Simulation summary

| Compound | Symmetry | Case | Theory | Remark | net μ_spin per cell [μ_B] | Maximum atom-resolved spin moment [μ_B] |
|---|---|---|---|---|---|---|
| InGa₃Al₂N₆ (indium gallium aluminum nitride) | P3m1, #156 | neutral gallium vacancy (V_{Ga}) (site 2 of 3), 36 atoms per supercell | WC | doubtful: the moment doesn't fit the electron count, so bands are partly filled on this k-mesh | 2.878 | 0.683 |
| Ca2Nb2O7 | Fd-3m | Zr substituting for Nb, 1 in 8 | DFT-PBE | doubtful | 0.000 | 0.000 |
| ordered WS₁.₂₅Te₀.₇₅ | Pm, #6 | neutral sulfur-on-tungsten antisite (S_{W}) (site 2 of 4), 24 atoms per supercell | PBE+D3(BJ) | doubtful | 0.102 | 0.031 |
| LaLuO2S | P3m1 | Ca substituting for La, under +1.5% of biaxial strain in the (0001) plane (on the ordered crystal's own axes), 1 in 7 | PBEsol+D3(BJ) | - | 1 | 0.199 |
| triclinic potassium iodate | P1, #1 | silicon atom occupying an iodine lattice site (Si_{I}) (site 4 of 4), with 12.5% silicon | PBE+D3(BJ) | doubtful | 0.000 | 0.000 |
| ordered In₀.₅Al₀.₅P | P3m1, #156 | silicon atom occupying an aluminum lattice site (Si_{Al}), 1 out of 9 | PBE+D3 | doubtful | 0.007 | 0.000 |
| Ge2SiN4 | R3m | Ga substituting for Ge (4-fold site), 1 in 8 | PBEsol+D3 | doubtful | 0.194 | 0.025 |
| Cd2MgZnS3Te | Pm | Tl substituting for Cd (next to 3 S and 1 Te), 1 in 8 | DFT (LDA) | doubtful: the moment doesn't fit the electron count, so bands are partly filled on this k-mesh | 0.801 | 0.185 |
| Na₃ZrF₈ (sodium zirconium fluoride) | Cmcm, #63 | neutral fluorine vacancy (V_{F}) (next to 1 Na and 1 Zr), 24 atoms per supercell | DFT-PBE | - | 1 | 0.392 |
| ferric oxide (Fe₂O₃) | R3̄c, #167 | neutral iron vacancy (V_{Fe}), 40 atoms per supercell | HSEsol | - | 18 | 1.755 |
| ordered W₀.₅Mo₀.₅S₁.₅Te₀.₅ | P3m1, #156 | antimony atom occupying a tungsten lattice site (Sb_{W}) (next to 3 S and 3 Te), 1 out of 6 | PBE+D3(BJ) | doubtful | 0.116 | 0.027 |
| ordered Al₀.₅Ga₁.₅O₃ | Cm, #8 | neutral gallium vacancy (V_{Ga}) (site 3 of 3), 30 atoms per supercell | PW91 | - | 3 | 0.736 |